Compound, Symmetry, Case, Functional, Remark, Result
Bi1 Sb1 Te3, P2/m, "Sr dopant on a Bi site, ordered phase of the alloy", r²SCAN+rVV10 with HSE06 band edges + a hydrogenic model with r²SCAN's band mass, "an unsure finite-size correction; spin-orbit coupling matters here, and is left out; this method missed its lab check", transition level above valence band (0/-1) 0.00 eV; transition level below conduction band (0/-1) 0.60 eV
NH3 on Mo(321) with 10.8 preadsorbed F atoms per nm², -, supercell area of 1.11 nm², RPBE//rev-vdW-DF2, the same calculation in rev-vdW-DF2 missed its lab check on clean surfaces, adsorption energy (negative if bound) -0.27 eV; change in adsorption energy from the clean surface (positive if weaker) 0.49 eV
"hydroxylated, reconstructed tetragonal SrTiO3(001) with a SrO termination, twofold Sr-bridging OH and lattice OH, following replacement of 0.8 OH per nm² by Br", -, 1.21 nm² supercell, HSE06//r²SCAN+rVV10, -, shift of the vacuum level from the unmodified surface (against the potential deep in the slab) 0.85 eV
nickel monoaluminide, Pm-3m, "relaxed [100] tensile loading at a fixed hydrostatic pressure of −2 GPa, stress and strain measured from equilibrium at that pressure", r2SCAN meta-GGA, past the first instability in r2SCAN, "transverse strain (along [010], at 55% tensile strain) -11.2 %; transverse strain (along [010], at 57.5% tensile strain) -11.2 %; transverse strain (along [010], at 60% tensile strain) -11.3 %; transverse strain (along [010], at 62.5% tensile strain) -11.4 %; transverse strain (along [010], at 65% tensile strain) -11.5 %; transverse strain (along [010], at 67.5% tensile strain) -11.5 %"
ZB gallium monoarsenide, -, "defect pair of a Sn dopant on a Ga site and the As vacancy, charge 0, atom: As with 3 Ga at 2.43 to 2.45 Å and 1 Sn at 2.68 Å, 2.7 Å from the defect", HSE06 ΔSCF on r²SCAN geometries, such values missed their lab check; one k-point can split like atoms by about 0.3 eV, core-level As 3d binding-energy shift (relative to the perfect crystal) -0.18 eV
the gas-phase abstraction Rh(EtCp)(cod) + OH → Rh(cyclo[C(CHCH3)CHCHCHCH])(cod) + H2O, -, "cod: 1,5-cyclooctadiene", ωB97M-V//ωB97X-D3(BJ), -, Eckart tunneling factor at the highest transition state (100 °C) 1; Eckart tunneling factor at the highest transition state (200 °C) 1; Eckart tunneling factor at the highest transition state (300 °C) 1; Eckart tunneling factor at the highest transition state (400 °C) 1
Mo diffusion along the coincidence interface of Rh(111) with Al-terminated α-Al2O3(0001), -, "lattices matched 3:1 by surface cells, in-plane rotation 30°, Al2O3 lattice strained to fit by -2.2% and -2.2%", RPBE, the same calculation in r2SCAN missed its lab check; an idealized interface; the cell's two interfaces act on each other across the thin layer, segregation energy from its most stable site in bulk Rh (negative if bound) -0.28 eV
adsorbate-free W (110) facet, -, "N atom (bonded to N, and to 3 W of the surface) of intact adsorbed N2O, adsorbed at a surface density of 0.88 × 10¹⁴ per cm²", r²SCAN+rVV10, "at best metastable, as a reacted form is lower", bond length N-N 1.39 Å; shortest bond length N-W (to the surface) 2.05 Å; longest bond length N-W (to the surface) 2.36 Å; height above the adsorbate-free surface's top heavy atom 1.3 Å
"Ru(0001), with a quarter layer of O in hcp hollows (2×2)", -, "C atom (bonded to 3 H and C; C-C 1.53 Å; one of 3 alike) of intact adsorbed Hf(NEtMe)4, coverage 0.57 per nm²", r²SCAN ΔSCF on r²SCAN+rVV10 geometries, "its lab check passed, but had no case like this; the hole is probably overscreened in this small cell; a charge-transfer final state, so the main line may lie higher", "core-level C 1s binding energy (from the Fermi level, calibrated to one measured line) 285.68 eV"
amorphous InGaZnO4 surface with OH at an areal density of 6.9 nm⁻², -, "N atom (bonded to 2 C and Si, and to Ga of the surface) of intact adsorbed SiH2(NEt2)2, adsorbed at a surface density of 0.43 × 10¹⁴ per cm²", PBEsol ΔSCF on r²SCAN+rVV10 geometries, "its lab check passed, but had no case like this; one small patch, and a learned potential made the glass; the surface is metastable, as it has a lower form; at best metastable, as a reacted form is lower; a bond of the surface opens", "core-level N 1s binding energy (from the vacuum level of the adsorbate-free surface, calibrated to one measured line) 403.68 eV"
amorphous indium gallium zinc oxide with an atomic ratio of In:Ga:Zn = 4:1:1, -, "In atom (bonded to 6 O and 1 H; to 7 O without the defect; 2.06 Å from the defect) at an O vacancy holding two H (charge 0; as two H on metals; the missing O was bonded to 3 In and 1 Zn; nearest metals In at 2.2 Å, Zn at 2.2 Å, In at 2.3 Å, In at 2.5 Å and Ga at 3.2 Å)", HSE06 on r²SCAN geometries, "such values missed their lab check, which had only other elements; a learned potential made the glass; the sign means little, as η is near 1", quadrupole coupling C_Q of ¹¹⁵In -187 MHz
short-circuited Al(111)/wurtzite AlN(0001)/Al(111) capacitor, -, "12 cation layers, fcc aluminum pseudomorphic to the film, single ferroelectric domain, abrupt junctions", r²SCAN+rVV10, not checked against measurements, mean out-of-plane polar cation-anion offset in the bulk 0.59 Å
4H-SiC, P63mc, "Au on Si's site, 4H polytype, charge 0, spin 3/2, on the hexagonal site of Si, about C3v symmetry, nucleus: C with 4 Si at 1.87 to 1.89 Å, 4.8 Å from the atom with the most spin, mean of 3 alike", PBEsol on HSE06 geometries, -, isotropic ¹³C hyperfine coupling a 3.48 MHz; axial ¹³C hyperfine coupling b (A∥ = a + 2b) 1.05 MHz; net spin on the atom (in its Voronoi cell) 0.029 electrons
rock salt Al0.75Sc0.25N with As on 4.17% of the anion sites, -, "zero external stress, random alloy modelled by one Al36Sc12N46As2 SQS", DFT (PBEsol), not checked against measurements, lattice constant a 4.234 Å
non-crystalline Y2Si2O7, -, "reaction Si-O + NH3 → Si-NH2 + H-O of one molecule with one Si-O bond, breaking one 1.65 Å bond picked to give a low-energy product, where the target Si has 4 bonds to O and the outgoing O has 1 to Si and 2 to Y, the breaking one meeting the others at 92° and 122°", PBE0-D3(BJ) on r²SCAN+rVV10 geometries, "barely checked against measurements; a learned potential made the glass; other bonds change too; probably about 0.2 eV too low, to judge by coupled cluster on molecules; the search is unsure in glasses with a metal", transition-state energy (relative to the free gas and the empty glass) 1.95 eV
Zn adatom on Rh(111), -, -, transition-state theory on r²SCAN+rVV10 with PBEsol's prefactor, this method missed its lab check on barriers; the slab's magnetism may be an artefact, rate per path of hopping in the easiest direction (25 °C) 3e+10 s⁻¹; rate per path of hopping in the easiest direction (100 °C) 6.9e+10 s⁻¹
GaN(0001) with Cl:Ga(top) = 3:4, -, "reaction Ga* + Cl* + H(Me2amd)(g) → Ga(Me2amd)* + HCl(g) (Me2amd = N,N'-dimethylacetamidinate) at a top Ga atom (originally bonded to 3 N and 2 Cl), 1.05 nm² supercell", ωB97M-V//r²SCAN+rVV10, not checked against measurements; the polar slab has an unscreened field, reaction energy of the ligand's uptake -0.03 eV
amorphous HfO2 on amorphous InGaZnO4, -, "O vacancy with added H (charge +3; 2.7 Å into the amorphous HfO2 from the interface; nearest its centre are H at 0.0 Å, O at 1.0 Å and O at 1.5 Å) in a stack", PBEsol on HSE06 geometries, atoms' shifts narrowly missed their lab check; one small model of the interface; includes a wider rearrangement of the stack; atoms move off their sites; the passivant doesn't stay bonded at the defect, "initial-state O 1s binding-energy shift caused by the defect (one atom 1.0 Å from the defect's centre) 0.85 eV; initial-state O 1s binding-energy shift caused by the defect (one atom 1.5 Å from the defect's centre) 0.28 eV; initial-state O 1s binding-energy shift caused by the defect (one atom 2.6 Å from the defect's centre) 0.37 eV; initial-state Hf 4f binding-energy shift caused by the defect (one atom 2.6 Å from the defect's centre) -0.33 eV; initial-state O 1s binding-energy shift caused by the defect (one atom 2.7 Å from the defect's centre, the lower in value of 2 sorts there) 0.11 eV; initial-state O 1s binding-energy shift caused by the defect (one atom 2.7 Å from the defect's centre, the higher in value of 2 sorts there) 0.46 eV"
zirconium disilicide, Cmcm, "Cl bound to the Zr vacancy, Cl in V_Zr (3 Zr, 7 Si nearby), displaced host Si, solution energy with vacancy formation, Cl from HCl, H2 released, μ_Zr = elemental Zr", r²SCAN+rVV10 on rescaled r²SCAN geometries, not checked against measurements, solution energy (without zero-point energy) 6.11 eV; solution energy (with zero-point energy from r2SCAN) 6.09 eV
non-crystalline In-Zn oxide of metal composition In:Zn = 1:2, -, "Zn atom (bonded to 4 O; 3.14 Å from the defect) at an O vacancy holding one H (charge +1; as H on metal; the missing O was bonded to 3 Zn; nearest metals Zn at 1.7 Å, Zn at 1.8 Å, Zn at 2.7 Å, Zn at 2.9 Å and Zn at 3.2 Å)", r2SCAN meta-GGA, such values missed their lab check; a learned potential made the glass, quadrupole coupling C_Q of ⁶⁷Zn 27.5 MHz; field-gradient asymmetry η 0.43
short-circuited Mo(110)/wurtzite Al0.67Sc0.33N(0001)/Mo(110) capacitor, -, "8 cation planes thick, ordered alloy with zigzag chains of the rarer cation, bcc Mo strained to fit the film, abrupt single-domain model, with 1/3 N removed for each outermost cation at its top interface", RPBE on r²SCAN+rVV10 geometries, "not checked against measurements; such voltages were far off in lab checks, mostly with the wrong sign", "built-in voltage (top electron barrier minus bottom, at zero displacement field) -0.31 V"
cubic yttrium sesquioxide, -, "defect pair of a N dopant on an O site and the O vacancy, charge +2, spin 1/2, about C1 symmetry, nucleus: O with 4 Y at 2.22 to 2.42 Å, 4.16 Å from the atom with the most spin", HSE06 hybrid DFT, -, net p spin on the atom (in its PAW sphere) 0.011 electrons
gaseous Si(nPr)(OMe)3, -, name: trimethoxy(propyl)silane, G0W0@ωB97X-D3(BJ)//ωB97X-D3(BJ), -, "binding energy of occupied level 13 (counted from the highest, with levels of like energy grouped) 15.5 eV; binding energy of occupied level 14 (counted from the highest, with levels of like energy grouped) 15.8 eV; binding energy of occupied level 15 (counted from the highest, with levels of like energy grouped) 15.9 eV; binding energy of occupied level 16 (counted from the highest, with levels of like energy grouped) 16.5 eV; binding energy of occupied level 17 (counted from the highest, with levels of like energy grouped) 16.5 eV; binding energy of occupied level 18 (counted from the highest, with levels of like energy grouped) 17.8 eV"
reaction Ru(acac)2(CO)2(g) + Al(CH3CH(CH2)CH3)3(g) → RuAl(s) + 9/2 CH3C(CH2)CH3(g) + 6 CO(g) + 5/2 H2(g), -, acac: acetylacetonate, ωB97M-V with measured sublimation enthalpies and rev-vdW-DF2's formation energy of the solid, this method missed its lab check, reaction enthalpy at 298 K 4.87 eV
rutile (titanium(IV) oxide), -, "Au dopant on a Ti site, total magnetization 1 μB (charge 0) and 0 μB (charge -1), defect in a metastable atomic configuration at charges 0 and -1", DD-r²SCAN, one charge is never the lowest (negative U); depends on the cell's size; a lower state was found, transition level above valence band (0/-1) 1.76 eV; transition level below conduction band (0/-1) 1.72 eV
restructured bare (001) surface of monoclinic ZrO2 following exchange of 0.9 oxygen atoms per nm² for 2 Cl apiece, -, 1.07 nm² supercell, HSE06//r²SCAN+rVV10, -, highest occupied level of the slab's upper half (relative to vacuum) -8.98 eV; lowest unoccupied level of the slab's upper half (relative to vacuum) -3.43 eV
non-crystalline In-Ga oxide of metal composition In:Ga = 1:2, -, "O atom (bonded to 1 In and 2 Ga; 3.69 Å from the defect) at interstitial H (charge -1; as a hydroxyl; nearest metals Ga at 2.3 Å, Ga at 2.4 Å, Ga at 2.6 Å, Ga at 3.0 Å and In at 3.3 Å)", HSE06 on r²SCAN geometries, "such values missed their lab check; a learned potential made the glass; metals trap two of the electrons, and in HSE06 such forms are almost never as stable as charge +1", quadrupole coupling C_Q of ¹⁷O 4.99 MHz
homogeneous gas reaction SiF4 + SiHCl → SiHClFSiF3 (bond insertion), -, -, transition-state theory with Eckart tunneling on r²SCAN-D4//ωB97X-D3(BJ), the same calculation in ωB97M-V missed its lab check on rates; may be far slower at low pressure, "log10 of the rate constant in cm³ molecule⁻¹ s⁻¹ (100 °C, high-pressure limit) -16.3; log10 of the rate constant in cm³ molecule⁻¹ s⁻¹ (200 °C, high-pressure limit) -15.7; log10 of the rate constant in cm³ molecule⁻¹ s⁻¹ (300 °C, high-pressure limit) -15.3; log10 of the rate constant in cm³ molecule⁻¹ s⁻¹ (400 °C, high-pressure limit) -15.0"
"Hf substituting for Al in a stack of amorphous Al2O3 sandwiched between Mo(110) electrodes, with 6.2 nm⁻² of excess O", -, "2.3 Å from the electrode's outer plane at interface 1, at a site bonded to 5 O, 8.9×10¹³ per cm²", DFT (PBEsol), one site in one model, number of Bader electrons that the electrode gains from the defect 0.43; Bader charge of the Hf atom 2.43 e
non-crystalline Ga-Zn oxide of metal composition Ga:Zn = 5:1, -, "Ga atom (neighbours O at 1.82, 1.83, 1.84 and 1.93 Å; nearest metal Ga at 3.05 Å; 2.35 Å from the defect) at an O vacancy (charge +2; the missing O was bonded to 2 Ga and 1 Zn; nearest metals Ga at 1.6 Å, Ga at 2.4 Å, Zn at 2.8 Å, Ga at 3.4 Å and Ga at 3.6 Å)", LAK ΔSCF on r²SCAN geometries, "not checked against measurements; a learned potential made the glass; without the cell's charged background, about 0.2 eV higher per unit of positive charge", core-level Ga 2p binding-energy shift (relative to its element's mean in the defect-free film) 0.27 eV
the reaction CH3CH(CH3)OH* → CH3CH(CH2)OH* + H* on Ir(111) precovered with 2.9 PF3 per nm², -, 1.03 nm² cell, rev-vdW-DF2, this method missed its lab check on clean surfaces' barriers; any barrier to entering the layer is left out, energy of the transition state relative to the gas-phase reactant -0.24 eV
bare InP (110) substrate, -, "F atom (in F5W; bonded to W; F-W 1.90 Å; one of 4 alike) of the adsorbed product of the step WF6 → WF5* + F*, adsorbed at a surface density of 0.68 × 10¹⁴ per cm²", r²SCAN ΔSCF on r²SCAN+rVV10 geometries, not checked against measurements; the product may have lower forms, initial-state part of the F 1s shift (relative to F bonded to W in gaseous WF6) -0.70 eV